Computed values

Compound, Space group, Method, Bulk modulus [GPa]
tetragonal tungsten titanium oxide (WTiO₄), "I4̄m2, tetragonal", PBE, 177